## Ge4Se3S in P-1, No. 2, Y_Ge, ordered alloy, Wyckoff 2i, site coordination 1 S + 2 Se, d_avg = 2.53 Å
r2SCAN+rVV10 results
net atomic charge of Y from Bader analysis, defect charge state +1: 1.95 e